First-principles data

| crystal | symmetry | case | functional | remark | result |
|---|---|---|---|---|---|
| GaIn2P3 | P3m1 | neutral P monovacancy (next to 1 Ga and 3 In), vs. pure elements, 24 atoms/cell | MACE-MPA-0 (machine-learned potential) | - | formation energy 1.84 eV |
| (110) ordered Zr0.5Ti0.5O2 surface | C2/m | film 3.7 angstroms in thickness | r²SCAN+D3(BJ) | - | electron affinity 3.41 eV |
| ordered In0.5Ga0.5Se0.5Te0.5 | R3m | 2D slab, 1L nanosheet | HSE06@PBE | doubtful | ionization potential 6.21 eV |
| GeSiO4 | Cmmm | - | WC | doubtful: it includes the strain energy of another functional's geometry | formation energy -2.20 eV per atom |
| ordered HfPtSe0.5S3.5 | - | 2D slab | HSE06 | - | computed band gap 1.92 eV |
| (100) TaWO4 surface | P-421m | film 7.5 angstroms in thickness | r2SCAN | - | density of states within about 0.2 eV of the Fermi level 0.145 states/eV per atom |
| Ga6AlScO12 | P1 | neutral O monovacancy (site 11 of 12), supercell of 40 atoms | HSE06 | - | computed widest gap near the Fermi level 2.949 eV; computed gap between filled and empty levels 2.949 eV |
| (11-20) CdSnTe2 surface | R-3m | film 8.7 angstroms in thickness | LDA | - | surface energy 0.38 J/m² |
| Co2PdPt3Ni2 | Amm2 | - | EAM (force field) | - | shear modulus (Hill average) 60.70 GPa; Young's modulus (Hill average) 166.5 GPa; highest zone-centre vibration of the computed cell 253.8 cm⁻¹; energy of mixing from CoPt2Ni and CoPd2Ni in the Cmmm structure 4.644 meV/atom; Poisson's ratio (Hill average) 0.372; longitudinal speed of sound in a polycrystal 4.448 km/s |
| CsMn2P2 | I4/mmm | (101) surface, 3.7 Å film | LDA | doubtful: it includes the strain energy of another functional's geometry | surface energy 1.15 J/m² |
| (110) zinc-blende indium phosphide surface | F-43m | film 6.3 angstroms in thickness | PBE | - | mean distance to the nearest neighbour 2.560 Å; distance between the film's outermost nuclei 4.660 Å; shortest distance between two atoms 2.541 Å |
| AlNi6Si | P4/mmm | - | LDA | - | lattice constant a 3.459 Å; lattice constant c 6.900 Å; density 8.190 g/cm³; mean distance to the nearest neighbour 2.418 Å; mean distance from Al to its 12 nearest neighbours 2.467 Å |